methylated silica glass (SiCOH) with three Si atoms per methyl group (simulation cell Si30C10O55H30), one HF molecule, at one supercell's bottleneck, with a closest H–O contact of 2.21 Å and its centre 1.54 Å from the nearest atom of the empty host by r²SCAN+rVV10 (remark: not checked against measurements; the glass is a bond-switching model) -> barrier to permeation (highest point of the easiest path through the glass, relative to the free gas) -0.08 eV, barrier to diffusion (highest point of the easiest path through the glass, relative to the lowest site) 0.43 eV, zero-point correction to the barrier to permeation 0.05 eV
amorphous In-Ga-Zn oxide (In:Ga:Zn = 1:2:1), Ga atom (neighbours O at 1.84, 1.85 and 1.88 Å; H at 1.56 Å; nearest metal Ga at 3.09 Å; 1.56 Å from the defect) at an O vacancy holding one H (charge -1; as H on metal; the missing O was bonded to 1 In, 1 Ga and 1 Zn; nearest metals Ga at 1.7 Å, In at 2.1 Å, Zn at 2.5 Å, Ga at 2.9 Å and Ga at 3.1 Å) by LAK on r²SCAN geometries (remark: such values missed their lab check; a learned potential made the glass; it may ionize in a larger cell; metals trap two of the electrons, and in HSE06 such forms are almost never as stable as charge +1) -> quadrupole coupling C_Q of ⁷¹Ga 15.5 MHz, field-gradient asymmetry η 0.62
bare (0001) face of ruthenium, reaction Hf(NMe2)4 → C8H23HfN4* + H* (by C-H scission; Hf(NMe2)4 = tetrakis(dimethylamido)hafnium) at a full inhibitor layer of hexanethiol (bound by HexSH → C6H13S* + ½ H2; 5.7 per nm²), 1.57 nm² periodic slab, gas held at 10 Pa by transition-state theory on optB88-vdW//r²SCAN+rVV10 (remark: not checked against measurements; from a constrained structure, not a true saddle; the final products' energy is unknown; with estimated vibrations) -> log10 of the net rate per site in s⁻¹, ignoring competing reactions (150 °C) -89.6, log10 of the net rate per site in s⁻¹, ignoring competing reactions (250 °C) -73.7, log10 of the net rate per site in s⁻¹, ignoring competing reactions (350 °C) -62.9
amorphous HfO2 with 6.7 OH per 100 Å² of surface, reaction O-H* + MoCl5 → O-MoCl4* + HCl, 1.19 nm² periodic slab, gas held at 10 Pa by transition-state theory on ωB97M-V//r²SCAN+rVV10 (remark: r2SCAN+rVV10 missed its lab check on sticking probabilities; includes a rearrangement of the surface; one patch of a glass that a learned potential made; the saddle may be that of another motion; with estimated vibrations) -> Arrhenius activation energy of the reaction from the adsorbed state (250 °C) 0.82 eV, log10 of the rate constant of the reaction from the adsorbed state in s⁻¹ (250 °C) 4.1
amorphous SiO2 with 4.1 OH per 100 Å² of surface, tricarbonyl(trimethylenemethane)ruthenium adsorbed on a full inhibitor layer of 1,2,4-triazole (bound by triazole + OH* → C2H2N3* + H2O; 3.4 per nm²), less one molecule per cell,, 1.45 nm² surface unit cell by transition-state theory on ωB97M-V//r²SCAN+rVV10 (remark: not checked against measurements; one patch of a glass that a learned potential made; the slab has a lower form; with estimated vibrations) -> Arrhenius activation energy of molecular desorption (250 °C) 0.58 eV, log10 of the rate constant of molecular desorption in s⁻¹ (150 °C) 10.6, log10 of the rate constant of molecular desorption in s⁻¹ (250 °C) 12.0, log10 of the rate constant of molecular desorption in s⁻¹ (350 °C) 12.8
gaseous BrF5, name: bromine pentafluoride by ωB97M-V//ωB97X-D3(BJ) -> F 2p share of the extra electron's orbital in the relaxed anion 50 %, Br 4p share of the extra electron's orbital in the relaxed anion 46 %, root-mean-square radius of the extra electron's orbital in the relaxed anion 1.6 Å
titanium adsorption system on fcc iridium (111) with one adsorbed atom per cell, surface unit cell of area 102 Å² by LAK + Boltzmann transport (remark: the same calculation in r2SCAN missed its lab check) -> diffuseness 1 - p of electron scattering (share of drift momentum lost, 0 if specular) 0.699, added resistivity times thickness per surface of a thick film 4.14 μΩ cm nm, diffuse-scattering cross-section per defect 22.6 Å², rise in resistivity times thickness over the clean surface's, scaled to one defect per nm² 1.34 μΩ cm nm
the gas-phase dissociative ionization e⁻ + In(EtCp)Me → InMe + EtCp⁺ + 2 e⁻ by PBE0-D3(BJ)//ωB97X-D3(BJ) (remark: not checked against measurements; a ground state's spin is unsure) -> thermochemical threshold energy at 0 K 8.95 eV
•N=Si2 center near the Si3N4 interface with polar Al0.25Ga0.75N surfaces, 3.3 Å into the amorphous Si3N4 from interface 2, the N face, (000-1), of Al0.25Ga0.75N against Si3N4, total charge 0, reaction: N• + H2 → N-H + H by HSE06 (remark: one path at one site in one model; the released atom ends up bonded, not free; an end point may not be fully relaxed; not checked against measurements) -> reaction energy from separated reactants to separated products 0.12 eV
amorphous InGaZnO4 quenched at 3 K/ps, O atom (bonded to 1 In, 1 Ga and 2 Zn; 2.95 Å from the defect) at an O vacancy holding one H (charge +1; as H on metal; the missing O was bonded to 1 In, 1 Ga and 2 Zn; nearest metals Zn at 1.8 Å, In at 2.2 Å, Zn at 2.3 Å, Zn at 3.0 Å and Ga at 3.1 Å) by r2SCAN (remark: such values missed their lab check; a learned potential made the glass) -> quadrupole coupling C_Q of ¹⁷O -1.91 MHz, field-gradient asymmetry η 0.78
bare (110) face of tungsten, reaction [CH3O3S]* + HfCl4 → Cl* + [CH3O3S]HfCl3* at a full inhibitor layer of methanesulfonic acid (bound by MeSO3H → CH3SO3* + ½ H2; 6.1 per nm²), 1.48 nm² surface unit cell by r²SCAN+rVV10 -> reacting Hf-O distance at the transition state 1.98 Å, reacting Hf-Cl distance at the transition state 3.17 Å, reacting Cl-W distance at the transition state 3.73 Å
diamond cubic silicon [Fd-3m], As interstitial (As(i)), charge -1, atom: As with 6 Si at 2.26 to 2.91 Å, part of the defect by PBEsol ΔSCF on r²SCAN geometries (remark: such values missed their lab check; one k-point can split like atoms by about 0.3 eV) -> core-level As 3d binding-energy shift (relative to As on Si's site at charge +1) -2.36 eV
the gas-phase dissociative electron attachment e⁻ + Cu(acac) → Cu⁻ + acac, acac: acetylacetonato by ωB97M-V//ωB97X-D3(BJ) (remark: not checked against measurements) -> thermochemical threshold energy at 0 K 2.32 eV
dissociative attachment process e + CH2=CHCN → H⁻ + CHCHCN in the gas phase, parent molecule: acrylonitrile by B2GP-PLYP-D3(BJ)//ωB97X-D3(BJ) (remark: not checked against measurements) -> thermochemical threshold energy at 0 K 4.28 eV
isolated system of one neutral calcium atom and one neutral platinum atom, lowest-lying electronic state obtained by scalar-relativistic r²SCAN -> highest occupied orbital energy (0.7 Å apart) -3.27 eV, highest occupied orbital energy (0.8 Å apart) -3.79 eV, highest occupied orbital energy (0.9 Å apart) -3.84 eV, highest occupied orbital energy (1 Å apart) -3.73 eV, highest occupied orbital energy (1.1 Å apart) -3.56 eV, highest occupied orbital energy (1.2 Å apart) -3.42 eV
gaseous W(O)H2⁺, doublet, cation of: dihydridooxotungsten by ωB97X-D3(BJ) -> zero-point energy 0.461 eV